{"compound": "Mg7ZnO8", "space_group": "P2/m", "system": "pressurized to 4.5 GPa", "method": "PBE+D3(BJ)", "reciprocal of the direction-averaged inverse hole effective mass [mₑ]": 2.422}
{"compound": "NaLaW2Se8", "space_group": "I-4", "method": "DFT-PBEsol", "reciprocal of the direction-averaged inverse hole effective mass [mₑ]": 0.940}
{"compound": "hafnium orthosilicate", "space_group": "I-4m2", "measured": "HfSiO4 (amorphous): band gap 6.0 eV", "method": "DFT-HSE06", "computed energy band gap [eV]": 5.6}
{"compound": "Pb3Ge2Si", "space_group": "P3m1", "system": "pressurized to 1 GPa", "method": "DFT-PBE", "cell volume per atom [A^3/atom]": 32}